Ga₂AlZn₃Au₆Sr₃ (#22) (-1.5% (010) biaxial strain) was studied in DFT (r2SCAN), where its mean atomic volume equals 21.3 Å^3/atom.
intermetallic CdIr₂Ga₂ (#127) was studied in optB88-vdW, where its mean density of states in a window of roughly ±0.2 eV centred on EF equals 0.266 states/eV per atom.
intermetallic Mo₃Al₂ (#127) (P = 10 GPa) was studied in MS-PBEl, where its mean atomic volume equals 14.5 Å^3/atom.
vanadium cobalt nickel silicide (V₄CoNi₃Si₄) (#25) (P = 6 GPa) was studied in DFT (r2SCAN), where its first-shell V bond distance (max.) equals 2.958 angstrom and its volume change equals -2.985 %.
Within PET-MAD-S 1.6 (machine-learned potential), K₄Zn₄As₂BiSb (#107) is found to have a shear modulus (VRH average) of 16.64 GPa, a VRH Young's modulus of 41.22 GPa, an elastic stiffness c11 of 54.66 GPa, an elastic stiffness c12 of 14.83 GPa, an elastic stiffness c13 of 16.02 GPa and an elastic stiffness c33 of 36.99 GPa.
HgLi₂GeS₃Se (#1) (P1 configuration, 67% heteroatomic pairs) was studied in AM05, where its calculated band-gap energy equals 2.02 eV.
Pb₃Si₄C₃ (#160) was studied in PET-OMat-S (machine-learned potential), where its mean atomic volume equals 21.3 Å^3/atom.
Within DFT-LDA, potassium titanium nitride (K₂TiN₂) (#164) is found to have a compression modulus of 41 GPa.